Computed values

compound, symmetry, system, functional, remark, result
VMgAsO6, #8, -, PBEsol, doubtful, orientationally averaged effective hole mass (harmonic average) 5.604 m₀
ordered Sn0.25Ge0.125Si0.625, #6, -, PBE, doubtful: the gap is so narrow that the bands may be inverted, orientationally averaged effective hole mass (harmonic average) 0.123 m₀
MgZnBr4, P2/m, "sheet, 2 layers", PBE+D4, -, orientationally averaged effective hole mass (harmonic average) 0.905 m₀
SrBa2Si6N2O12, #143, -, PBEsol, -, orientationally averaged effective hole mass (harmonic average) 1.979 m₀; energy relative to the composition-weighted average of Ba3Si6N2O12 and Sr3Si6N2O12 in their P-3 forms 1.855 meV/atom
InAl2Sc3N6, #8, -, PBEsol, -, orientationally averaged effective hole mass (harmonic average) 0.357 m₀; energy relative to the composition-weighted average of ScInN2 and ScAlN2 in their Cm forms 13.05 meV/atom
ordered W0.5Mo0.5Se2, #59, "two-dimensional crystal, 1-layer", optB88-vdW, -, orientationally averaged effective hole mass (harmonic average) 0.563 m₀
α-V2O5, #59, -, r²SCAN+rVV10, -, orientationally averaged effective hole mass (harmonic average) 2.400 m₀
Ta2ScYO8, #3, -, PBE, -, orientationally averaged effective hole mass (harmonic average) 1.892 m₀
YScIn4Al2N8, Fmm2, -, PBE, -, orientationally averaged effective hole mass (harmonic average) 0.540 m₀; highest zone-center phonon frequency of the computed cell 652.3 cm^-1
Cd2ZnCaO4, #111, -, vdW-DF2, -, orientationally averaged effective hole mass (harmonic average) 0.856 m₀; energy relative to the composition-weighted average of ZnCd3O4 and Ca3ZnO4 in their P-43m forms -19.73 meV/atom
ordered GeS0.25Se0.25Te0.5, #6, "two-dimensional crystal, 1-layer", rev-vdW-DF2, -, orientationally averaged effective hole mass (harmonic average) 0.169 m₀
ε-InSe, -, "two-dimensional crystal, 2 monolayers", r²SCAN+rVV10, doubtful, orientationally averaged effective hole mass (harmonic average) 2.241 m₀
ordered Rb0.5K0.5H, #166, -, r2SCAN, doubtful, orientationally averaged effective hole mass (harmonic average) 1.117 m₀
monoclinic Ag2CO3, -, -, PBE, doubtful, orientationally averaged effective hole mass (harmonic average) 1.064 m₀
Sn3SSe5, #157, -, rev-vdW-DF2, -, orientationally averaged effective hole mass (harmonic average) 0.642 m₀
ordered GaTe0.375Se0.125S0.5, -, two-dimensional crystal, GLLB-SC, -, orientationally averaged effective hole mass (harmonic average) 0.207 m₀
ordered GaTe0.5Se0.5, #156, -, PBE+D3, -, orientationally averaged effective hole mass (harmonic average) 0.234 m₀
ordered Ga0.2Al0.8P0.4Sb0.6, #160, -, PBE+D3, -, orientationally averaged effective hole mass (harmonic average) 0.195 m₀
ordered In0.5Al0.5GaO3, #146, -, PBEsol, doubtful, orientationally averaged effective hole mass (harmonic average) 1.618 m₀
AlLa3O6, #36, -, PBEsol, doubtful, orientationally averaged effective hole mass (harmonic average) 2.090 m₀
ordered GaTe0.25Se0.25S0.5, #8, -, r²SCAN+D3(BJ), -, orientationally averaged effective hole mass (harmonic average) 0.423 m₀
β-PbO, -, "two-dimensional crystal, 1-layer", r²SCAN+D3(BJ), -, orientationally averaged effective hole mass (harmonic average) 1.487 m₀
HfSSe, #156, "two-dimensional crystal, 1-layer", LDA, -, orientationally averaged effective hole mass (harmonic average) 0.180 m₀
Sb2Se3, #62, "two-dimensional crystal, 4 monolayers", LDA, -, orientationally averaged effective hole mass (harmonic average) 0.368 m₀
Nb2YLaO8, #3, -, PBEsol, -, orientationally averaged effective hole mass (harmonic average) 1.879 m₀; energy relative to the composition-weighted average of YNbO4 and LaNbO4 in their P2/c forms 11.92 meV/atom
Sb6STe8, C2/m, "sheet, 1 layer", PBE+D3(BJ), doubtful, orientationally averaged effective hole mass (harmonic average) 0.254 m₀
ordered In0.5Ga0.5S0.5Se0.5, #160, "two-dimensional crystal, 3 monolayers", PBE+D3, doubtful, orientationally averaged effective hole mass (harmonic average) 2.957 m₀
ordered Na0.5Li0.5TaO3, #146, -, LDA, -, orientationally averaged effective hole mass (harmonic average) 2.424 m₀
Ge2CO2, #119, "two-dimensional crystal, 1-layer", PBE+D3, -, orientationally averaged effective hole mass (harmonic average) 0.708 m₀
GaTeCl, #58, -, r²SCAN+D3(BJ), -, orientationally averaged effective hole mass (harmonic average) 0.372 m₀
Janus SnSSe, #156, "two-dimensional crystal, 1-layer", r²SCAN+D3(BJ), -, orientationally averaged effective hole mass (harmonic average) 0.388 m₀
GaAlIn4N6, #8, -, PBE, -, orientationally averaged effective hole mass (harmonic average) 0.149 m₀; VRH shear modulus G 66.11 GPa; Hill Young's modulus E_H 171.1 GPa; highest zone-center phonon frequency of the computed cell 665.9 cm^-1; energy relative to the composition-weighted average of In2GaN3 and In2AlN3 in their Cmc21 forms 1.297 meV/atom